DFT results

1. free-standing (110) slab of monoclinic (P21/c) Hf0.5Zr0.5O2 with 6 cation layers, alternating Hf and Zr planes, bare surfaces: r2SCAN+rVV10 (remark: not checked against measurements) average bond length in cation layer 1 from the surface (averaged over both surfaces) 2.071 Å, average bond length in cation layer 2 from the surface (averaged over both surfaces) 2.128 Å, average bond length in cation layer 3 from the surface (averaged over both surfaces) 2.124 Å
2. substrate-free HfO2 film 3 cation layers thick, cut parallel to the (201) plane of the antipolar Pbca crystal, 10.0 x 5.2 x 5.0 Å reference cell for hkl, uncovered surfaces: r2SCAN+rVV10 (remark: not checked against measurements; the film left that phase as it relaxed, and what it became depends on the search) average bond length in cation layer 1 from the surface (averaged over both surfaces) 2.063 Å, average bond length in cation layer 2 from the surface (averaged over both surfaces) 2.128 Å
3. vacuum-separated ZrO2 (111) slab containing 2 cation planes and constructed from the non-centrosymmetric orthorhombic structure (space group Pca2_1), polar c axis, OH⁻ groups added to the positive face and H⁺ ions to the negative face, 1 of each per 46 Å² surface cell: r2SCAN+rVV10 (remark: not checked against measurements) average bond length in cation layer 1 from the positive polar surface 2.146 Å, average bond length in cation layer 2 from the positive polar surface 2.124 Å